formula	case	method	remark	result
a-GaZnO (Ga:Zn = 2:1)	Ga atom (bonded to 4 O; 2.70 Å from the defect) at interstitial H (charge -1; as a hydroxyl; nearest metals Ga at 2.5 Å, Zn at 2.5 Å, Zn at 2.5 Å, Zn at 2.6 Å and Ga at 2.7 Å)	HSE06 on r2SCAN geometries	such values missed their lab check; a learned potential made the glass; metals trap two of the electrons; includes a lasting rearrangement of the glass	quadrupole interaction constant C_Q of the ⁷¹Ga nucleus 10.5 MHz
amorphous In-Ga-Zn oxide (In:Ga:Zn = 4:1:1)	Ga atom (bonded to 4 O; to 5 O without the defect; 2.64 Å from the defect) at interstitial H (charge +1; as a hydroxyl; nearest metals Ga at 2.3 Å, Ga at 2.6 Å, In at 2.7 Å, Zn at 3.2 Å and In at 3.2 Å)	r²SCAN	such values missed their lab check; a learned potential made the glass	quadrupole interaction constant C_Q of the ⁷¹Ga nucleus 17.3 MHz; electric field gradient asymmetry parameter 0.80
a-InGaO (In:Ga = 1:2)	Ga atom (bonded to 4 O; 2.22 Å from the defect) at interstitial H (charge -1; as H on metal; nearest metals Ga at 1.6 Å, Ga at 2.2 Å, Ga at 2.6 Å, In at 2.8 Å and Ga at 3.1 Å)	HSE06 on r2SCAN geometries	such values missed their lab check; a learned potential made the glass; usually not the lowest form at this charge	quadrupole interaction constant C_Q of the ⁷¹Ga nucleus -30.0 MHz
amorphous indium gallium zinc oxide with an atomic ratio of In:Ga:Zn = 5:1:3	Ga atom (bonded to 4 O; 3.53 Å from the defect) at interstitial H (charge +1; as a hydroxyl; nearest metals Zn at 2.6 Å, In at 2.6 Å, In at 2.7 Å, In at 2.7 Å and In at 2.8 Å)	r²SCAN	such values missed their lab check; a learned potential made the glass	quadrupole interaction constant C_Q of the ⁷¹Ga nucleus 7.3 MHz; electric field gradient asymmetry parameter 0.27
Ga$_2$O$_3$ in the amorphous state	Ga atom (bonded to 5 O; 3.07 Å from the defect) at interstitial H (charge -1; as a hydroxyl; nearest metals Ga at 2.5 Å, Ga at 2.5 Å, Ga at 2.7 Å, Ga at 2.9 Å and Ga at 3.1 Å)	r²SCAN	such values missed their lab check; a learned potential made the glass; metals trap two of the electrons	quadrupole interaction constant C_Q of the ⁷¹Ga nucleus 24.7 MHz; electric field gradient asymmetry parameter 0.79
a-InGaO (In:Ga = 1:5)	Ga atom (bonded to 5 O at 1.86 to 2.20 Å), defect-free, quenched sample 4	LAK on r2SCAN geometries	such values missed their lab check; a learned potential made the glass	quadrupole interaction constant C_Q of the ⁷¹Ga nucleus -27.6 MHz
amorphous indium gallium zinc oxide with an atomic ratio of In:Ga:Zn = 5:1:6	Ga atom (bonded to 4 O; 3.82 Å from the defect) at interstitial H (charge -1; as H on metal; nearest metals Zn at 1.6 Å, Zn at 1.9 Å, In at 2.0 Å, Zn at 2.2 Å and In at 3.4 Å)	HSE06 on r2SCAN geometries	such values missed their lab check; a learned potential made the glass; usually not the lowest form at this charge	quadrupole interaction constant C_Q of the ⁷¹Ga nucleus -6.8 MHz
a-InGaO (In:Ga = 2:1)	Ga atom (with a share of the trapped electrons; neighbours O at 1.85, 1.88 and 1.90 Å; nearest metal In at 2.62 Å; 2.1 Å from the defect) at an O vacancy holding one H (charge -1; as H on metal; the missing O was bonded to 1 In and 2 Ga; nearest metals In at 1.5 Å, Ga at 2.1 Å, Ga at 2.1 Å, In at 3.2 Å and Ga at 3.4 Å)	HSE06 on r2SCAN geometries	such values missed their lab check; a learned potential made the glass; the structure isn't a minimum in HSE06; it may ionize in a larger cell; metals trap two of the electrons, and in HSE06 such forms are almost never as stable as charge +1	quadrupole interaction constant C_Q of the ⁷¹Ga nucleus -11.2 MHz; electric field gradient asymmetry parameter 0.57
underdense amorphous InGaZnO$_4$ of density 4.75 g/cm³	Ga atom (bonded to 4 O; 3.05 Å from the defect) at an O vacancy with one H 4.1 Å away (charge +1; as H on metal; the missing O was bonded to 2 Ga and 1 Zn; the metals nearest to the vacant site are Zn at 2.0 Å, Ga at 2.5 Å, Ga at 3.3 Å, In at 3.6 Å and In at 3.7 Å)	LAK on r2SCAN geometries	such values missed their lab check; a learned potential made the glass; includes a lasting rearrangement of the glass	quadrupole interaction constant C_Q of the ⁷¹Ga nucleus -9.6 MHz
a-InGaO (In:Ga = 1:1)	Ga atom (bonded to 4 O; 3.51 Å from the defect) at an O vacancy with one H 2.4 Å away (charge -1; as H on metal; the missing O was bonded to 1 In and 2 Ga; the metals nearest to the vacant site are Ga at 1.3 Å, In at 1.9 Å, Ga at 2.2 Å, Ga at 3.6 Å and In at 3.6 Å)	HSE06 on r2SCAN geometries	such values missed their lab check; a learned potential made the glass; metals trap two of the electrons, and in HSE06 such forms are almost never as stable as charge +1	quadrupole interaction constant C_Q of the ⁷¹Ga nucleus 34.1 MHz
amorphous In-Ga-Zn oxide (In:Ga:Zn = 2:3:1)	Ga atom (bonded to 5 O; 3.05 Å from the defect) at an O vacancy (charge +2; the missing O was bonded to 1 In and 2 Ga; nearest metals Ga at 2.3 Å, Ga at 2.4 Å, In at 2.6 Å, Zn at 2.8 Å and Ga at 3.1 Å)	HSE06 on r2SCAN geometries	such values missed their lab check; a learned potential made the glass; includes a lasting rearrangement of the glass	quadrupole interaction constant C_Q of the ⁷¹Ga nucleus 15.7 MHz
amorphous indium gallium zinc oxide with an atomic ratio of In:Ga:Zn = 1:4:1	Ga atom (neighbours O at 1.77, 1.83, 1.85 and 2.10 Å; nearest metal Ga at 2.79 Å; 2.94 Å from the defect) at an O vacancy (charge +2; the missing O was bonded to 3 Ga; nearest metals Ga at 2.3 Å, Ga at 2.3 Å, Ga at 2.9 Å, Zn at 3.0 Å and Ga at 3.0 Å)	HSE06 on r2SCAN geometries	such values missed their lab check; a learned potential made the glass; includes a lasting rearrangement of the glass	quadrupole interaction constant C_Q of the ⁷¹Ga nucleus 36.7 MHz; electric field gradient asymmetry parameter 0.75
amorphous In-Ga-Zn oxide (In:Ga:Zn = 3:2:1)	Ga atom (neighbours O at 1.85, 1.91, 2.04 and 2.09 Å; H at 1.62 Å; nearest metal In at 3.07 Å; 1.62 Å from the defect) at an O vacancy holding one H (charge -1; as H on metal; the missing O was bonded to 2 In and 1 Ga; nearest metals Ga at 1.9 Å, In at 2.3 Å, In at 2.3 Å, In at 3.3 Å and In at 3.5 Å)	LAK on r2SCAN geometries	such values missed their lab check; a learned potential made the glass; it may ionize in a larger cell; metals trap two of the electrons, and in HSE06 such forms are almost never as stable as charge +1	quadrupole interaction constant C_Q of the ⁷¹Ga nucleus -27.9 MHz; electric field gradient asymmetry parameter 0.25
amorphous indium gallium zinc oxide with an atomic ratio of In:Ga:Zn = 2:1:2	Ga atom (bonded to 5 O; to 4 O without the defect; 2.55 Å from the defect) at an O vacancy holding two H (charge 0; as two H on metals; the missing O was bonded to 1 In, 1 Ga and 1 Zn; nearest metals Ga at 1.7 Å, Zn at 2.1 Å, In at 2.2 Å, Zn at 3.4 Å and Ga at 3.5 Å)	r²SCAN	such values missed their lab check; a learned potential made the glass	quadrupole interaction constant C_Q of the ⁷¹Ga nucleus 4.6 MHz; electric field gradient asymmetry parameter 0.89
a-GaZnO (Ga:Zn = 5:1)	Ga atom (bonded to 6 O; 3.56 Å from the defect) at interstitial H (charge -1; as H on metal; nearest metals Zn at 1.7 Å, Ga at 1.7 Å, Zn at 2.5 Å, Ga at 2.9 Å and Ga at 3.1 Å)	LAK on r2SCAN geometries	such values missed their lab check; a learned potential made the glass; usually not the lowest form at this charge	quadrupole interaction constant C_Q of the ⁷¹Ga nucleus 21.4 MHz
amorphous In-Ga-Zn oxide (In:Ga:Zn = 1:3:6)	Ga atom (bonded to 4 O; 3.97 Å from the defect) at an O vacancy (charge 0; the missing O was bonded to 1 Ga and 3 Zn; nearest metals Ga at 1.6 Å, Zn at 1.6 Å, Zn at 2.1 Å, Zn at 2.4 Å and Ga at 3.4 Å)	HSE06 on r2SCAN geometries	such values missed their lab check; a learned potential made the glass	quadrupole interaction constant C_Q of the ⁷¹Ga nucleus 26.3 MHz
amorphous indium gallium zinc oxide with an atomic ratio of In:Ga:Zn = 2:1:3	Ga atom (bonded to 5 O at 1.89 to 2.07 Å), defect-free, quenched sample 5	LAK on r2SCAN geometries	such values missed their lab check; a learned potential made the glass	quadrupole interaction constant C_Q of the ⁷¹Ga nucleus 10.0 MHz
amorphous indium gallium zinc oxide with an atomic ratio of In:Ga:Zn = 1:3:2	Ga atom (bonded to 4 O; 3.77 Å from the defect) at an O vacancy (charge 0; the missing O was bonded to 1 Ga and 3 Zn; nearest metals Zn at 1.2 Å, Ga at 1.4 Å, Zn at 3.0 Å, Zn at 3.2 Å and Ga at 3.2 Å)	LAK on r2SCAN geometries	such values missed their lab check; a learned potential made the glass; includes a lasting rearrangement of the glass	quadrupole interaction constant C_Q of the ⁷¹Ga nucleus -17.2 MHz
a-GaZnO (Ga:Zn = 1:2)	Ga atom (bonded to 4 O at 1.85 to 1.88 Å), defect-free, quenched sample 7	LAK on r2SCAN geometries	such values missed their lab check; a learned potential made the glass	quadrupole interaction constant C_Q of the ⁷¹Ga nucleus 11.2 MHz
amorphous indium gallium zinc oxide with an atomic ratio of In:Ga:Zn = 4:2:3	Ga atom (bonded to 4 O; 3.26 Å from the defect) at an O vacancy with one H 2.8 Å away (charge -1; as H on metal; the missing O was bonded to 3 In; the metals nearest to the vacant site are In at 1.9 Å, In at 2.0 Å, In at 2.5 Å, In at 3.1 Å and In at 3.2 Å)	LAK on r2SCAN geometries	such values missed their lab check; a learned potential made the glass; metals trap two of the electrons, and in HSE06 such forms are almost never as stable as charge +1	quadrupole interaction constant C_Q of the ⁷¹Ga nucleus 9.0 MHz
a-GaZnO (Ga:Zn = 1:1)	Ga atom (bonded to 4 O; 2.74 Å from the defect) at interstitial H (charge -1; as H on metal; nearest metals Zn at 1.7 Å, Ga at 1.8 Å, Zn at 2.6 Å, Ga at 2.7 Å and Zn at 2.7 Å)	r²SCAN	such values missed their lab check; a learned potential made the glass; usually not the lowest form at this charge	quadrupole interaction constant C_Q of the ⁷¹Ga nucleus -15.5 MHz; electric field gradient asymmetry parameter 0.85
amorphous indium gallium zinc oxide with an atomic ratio of In:Ga:Zn = 1:2:1	Ga atom (bonded to 5 O; 3.12 Å from the defect) at interstitial H (charge +1; as a hydroxyl; nearest metals Ga at 2.4 Å, Ga at 2.4 Å, Zn at 2.6 Å, Zn at 2.7 Å and In at 2.8 Å)	LAK on r2SCAN geometries	such values missed their lab check; a learned potential made the glass; the sign means little, as η is near 1	quadrupole interaction constant C_Q of the ⁷¹Ga nucleus 9.1 MHz
amorphous indium gallium zinc oxide with an atomic ratio of In:Ga:Zn = 3:1:1	Ga atom (with a share of the trapped electrons; neighbours O at 1.90, 1.91, 2.09 and 2.21 Å; nearest metal In at 2.65 Å; 1.59 Å from the defect) at an O vacancy (charge 0; the missing O was bonded to 1 In and 2 Ga; nearest metals In at 1.5 Å, Ga at 1.6 Å, Ga at 2.4 Å, Zn at 2.7 Å and In at 3.4 Å)	r²SCAN	such values missed their lab check; a learned potential made the glass	quadrupole interaction constant C_Q of the ⁷¹Ga nucleus 19.5 MHz; electric field gradient asymmetry parameter 0.21
amorphous indium gallium zinc oxide with an atomic ratio of In:Ga:Zn = 10:1:1	Ga atom (bonded to 4 O; to 5 O without the defect; 3.81 Å from the defect) at interstitial H (charge -1; as a hydroxyl; nearest metals In at 2.5 Å, In at 2.6 Å, In at 2.7 Å, In at 2.7 Å and In at 3.0 Å)	r²SCAN	such values missed their lab check; a learned potential made the glass; it may ionize in a larger cell; metals trap two of the electrons, and in HSE06 such forms are almost never as stable as charge +1; includes a lasting rearrangement of the glass	quadrupole interaction constant C_Q of the ⁷¹Ga nucleus 26.3 MHz; electric field gradient asymmetry parameter 0.66
amorphous indium gallium zinc oxide with an atomic ratio of In:Ga:Zn = 1:1:2	Ga atom (bonded to 6 O; 3.65 Å from the defect) at interstitial H (charge +1; as a hydroxyl; nearest metals Zn at 2.5 Å, Zn at 2.5 Å, In at 2.7 Å, In at 2.7 Å and In at 2.7 Å)	r²SCAN	such values missed their lab check; a learned potential made the glass; includes a lasting rearrangement of the glass	quadrupole interaction constant C_Q of the ⁷¹Ga nucleus 13.0 MHz; electric field gradient asymmetry parameter 0.65
a-InGaO (In:Ga = 3:1)	Ga atom (bonded to 4 O; 3.56 Å from the defect) at interstitial H (charge -1; as a hydroxyl; nearest metals In at 2.6 Å, In at 2.6 Å, In at 2.7 Å, In at 2.7 Å and In at 3.1 Å)	HSE06 on r2SCAN geometries	such values missed their lab check; a learned potential made the glass; metals trap two of the electrons, and in HSE06 such forms are almost never as stable as charge +1; includes a lasting rearrangement of the glass	quadrupole interaction constant C_Q of the ⁷¹Ga nucleus 22.8 MHz